| Formula | Symmetry | Theory | Remark | Computed band gap [eV] |
|---|---|---|---|---|
| LiCuF₄ | P2₁/c | HSE | - | 3.28 |
| AgAuTe₂S₂ | P2/c | HSE | - | 0.12 |
| Na₅Tm₄Si₄O₁₆F | I4̄ | r²SCAN | 4f levels left out | 5.76 |
| EuOsSi | P4/nmm | HSE | - | 0.00 |
| ZnTiF₆·6H₂O | R3̄ | HSE | - | 5.36 |
| Sr3CuTa2O9 | C2/m | HSE | - | 3.80 |
| Y₂TiNi₃Ge₄ | P4̄m2 | HSE | - | 0.00 |
| Ca₅PoSe₄ | I4/m | HSE | - | 2.68 |